DFT results

adsorbate-free Al(111), surface Al atom (bonded to 6 Al, and to Mo of the adsorbate; 0.4 Å above the adsorbate-free surface's top heavy atom) beside reacted MoO2Cl2 (split into ClMo (on Al), 2 × O (on Al) and Cl (on Al)), 0.91 nm⁻² coverage | PBEsol ΔSCF on r²SCAN+rVV10 geometries (remark: its lab check passed, but had no case like this; other products may be lower) | Al 2p3/2 XPS peak position on a Fermi-referenced binding-energy scale calibrated with one measured line: 72.75 eV | ΔE_B(Al 2p3/2) relative to the substrate line: 0.11 eV
pristine NiAl (110) facet, surface Al atom (bonded to 6 Ni and 4 Al, and to F of the adsorbate; 0.1 Å above the adsorbate-free surface's top heavy atom; one of 2 alike) beside reacted F2 (split into 2 × F (on Al)), 1.08 nm⁻² coverage | r²SCAN ΔSCF on r²SCAN+rVV10 geometries (remark: its lab check passed, but had no case like this; its calibration, in a metal, may not carry over; other products may be lower) | Al 2p3/2 XPS peak position on a Fermi-referenced binding-energy scale calibrated with one measured line: 72.94 eV
fluorinated α-Al2O3(0001), with 15.3 bridging F per nm², surface Al atom (bonded to 2 F and 3 O, and to O of the adsorbate; 0.8 Å below the adsorbate-free surface's top heavy atom; one of 2 alike) beside reacted atomic O (turned into FO (with F from the slab, on Al)), coverage 0.73 per nm² | PBEsol ΔSCF on r²SCAN+rVV10 geometries (remark: its lab check passed, but had no case like this; its calibration, in a metal, may not carry over; other products may be lower) | Al 2p3/2 binding energy (referenced to the vacuum level of the adsorbate-free surface, calibrated to one measured line): 81.19 eV
pristine RuAl (110) facet, surface Al atom (bonded to 6 Ru and 2 Al, and to O of the adsorbate; 0.1 Å above the adsorbate-free surface's top heavy atom) beside intact adsorbed acetylacetone (enol), 1.00 nm⁻² coverage | PBEsol ΔSCF on r²SCAN+rVV10 geometries (remark: its lab check passed, but had no case like this; its calibration, in a metal, may not carry over) | Al 2p3/2 XPS peak position on a Fermi-referenced binding-energy scale calibrated with one measured line: 72.38 eV
dehydrated a-SiO2 (strained, exposed Si sites, 1.4 free OH nm⁻²), Al atom (in CH3AlCl; bonded to C and Cl, and to O of the surface) of reacted AlMe2Cl (split into CH3AlCl (on O) and CH3 (on Si)), 0.69 nm⁻² coverage | r²SCAN ΔSCF on r²SCAN+rVV10 geometries (remark: its lab check passed, but had no case like this; one small patch, and a learned potential made the glass; the surface is metastable, as it has a lower form; its calibration, in a metal, may not carry over; other products may be lower) | Al 2p3/2 binding energy (referenced to the vacuum level of the adsorbate-free surface, calibrated to one measured line): 80.89 eV
pristine AlN (10-10) facet, surface Al atom (bonded to 3 N, and to Cl of the adsorbate; level with the adsorbate-free surface's top heavy atom) beside reacted MoO2Cl2 (split into ClMoO2 (on Al and N) and Cl (on Al)), 1.08 nm⁻² coverage | HSE06 ΔSCF on r²SCAN+rVV10 geometries (remark: its lab check passed, but had no case like this; its calibration, in a metal, may not carry over; other products may be lower) | Al 2p3/2 binding energy (referenced to the vacuum level of the adsorbate-free surface, calibrated to one measured line): 78.18 eV
a-HfO2 functionalized with OH at 6.7 groups/nm², Al atom (bonded to 3 C, and to O of the surface) of intact adsorbed AlMe3, 0.84 nm⁻² coverage | PBEsol ΔSCF on r²SCAN+rVV10 geometries (remark: its lab check passed, but had no case like this; one small patch, and a learned potential made the glass; its calibration, in a metal, may not carry over; a bond of the surface opens) | Al 2p3/2 binding energy (referenced to the vacuum level of the adsorbate-free surface, calibrated to one measured line): 77.06 eV
pristine CoSi2(111) terminated by a complete Si–Co–Si triple layer, Al atom (in C3H10AlN; bonded to H and N, and to Co and Si of the surface) of reacted AlH3(NMe3) (split into C3H11AlN (on Co and Si) and H (on Co)), 0.91 nm⁻² coverage | RPBE ΔSCF on r²SCAN+rVV10 geometries (remark: its lab check passed, but had no case like this; its calibration, in a metal, may not carry over; other products may be lower) | Al 2p3/2 XPS peak position on a Fermi-referenced binding-energy scale calibrated with one measured line: 73.33 eV